We ran r²SCAN+rVV10 on HBr-adsorbed rutile SnO₂(110) (surface density 2.3 HBr nm⁻², no preadsorbed species) (in-plane supercell area: 1.29 nm2) (remark: from a provisional projection; sensitive to the slab's thickness) and found that its mean ICOHP of the intact back bonds to Sn before the modification (surface O bonded to 1 H of the added atoms) is -6.07 eV and its mean ICOHP of the intact back bonds to Sn after the modification (surface O bonded to 1 H of the added atoms) is -4.21 eV.
We ran RPBE on rev-vdW-DF2 geometries on single Cd atom on free-standing monolayer 1H-TaS₂ with one S of the top layer substituted by O (remark: not checked against measurements) and found that its barrier to pass through the sheet from where it lands (from above) is 3.81 eV and its barrier to pass through the sheet from where it lands (from below) is 3.90 eV.